Simulation summary

Within PBE0-D3(BJ) on r²SCAN+rVV10 geometries, the reaction Si-O + HCl → Si-Cl + H-O of one molecule with one Si-O bond in Zn2SiO4 in the amorphous state (at one 1.66 Å bond picked for a low transition state and for a low product, with the attacked Si bonded to 4 O, and the leaving O to 1 Si and 2 Zn at angles of 125° and 130° to the bond) (remark: the same calculation in r2SCAN+rVV10 missed its lab check on reaction energies; a learned potential made the glass; other bonds change too; the search is unsure in glasses with a metal; the molecule splits at another bond first) is found to have a reaction energy (from the free gas and the empty glass, negative if favourable) of -0.37 eV.
Within RPBE//r²SCAN+rVV10, the reaction As(CH3)3(g) → As(CH3)2* + CH3* (dissociative adsorption; As(CH3)2 goes to the Sb atom and CH3 to the Ga atom) at two bonded surface atoms (bare Ga and bare Sb) on adsorbate-free GaSb(110) (periodic surface cell, 1.58 nm²) (remark: not checked against measurements; one fragment hasn't reached its own site; other bonds change too) is found to have a reaction energy (from the separated reactants to the product) of 2.02 eV.
Within RPBE//rev-vdW-DF2, dissociation of adsorbed SiH3Cl into SiH2Cl* and H* on Si-terminated TaSi2(10-12) bearing 7.9 CH3 per nm² (cell cross-section 1.53 nm^2) (remark: not checked against measurements; the surface itself rearranges; an adsorbed state may be short-lived; it may split as it lands; the layer has a lower arrangement that the search missed) is found to have a reaction energy (each species adsorbed separately) of -0.92 eV.
The reaction O-H* + O-Y(OH)2* → (O)2Y(OH)* + H2O (condensation; following O-H* + YCp3 → O-Y(C5H5)2* + CpH and then O-Y(C5H5)2* + H2O → O-Y(C5H5)(OH)* + CpH and then O-Y(C5H5)(OH)* + H2O → O-Y(OH)2* + CpH; the grafted Y is bonded to two O and one OH of the surface) on OH-covered a-SiO2 with 4.1 OH sites per nm² (slab area 1.45 nm² per cell) was studied in r²SCAN+rVV10 (remark: not checked against measurements; a surface group had already gained or lost an atom, unlike in the equation; may be largely strain; one patch of a glass that a learned potential made; the starting fragment isn't quite the equation's), where its reaction energy (to the separated products) equals 0.84 eV, its reaction energy (to the adsorbed products, before desorption) equals -0.14 eV and its desorption energy of the gaseous product equals 0.98 eV.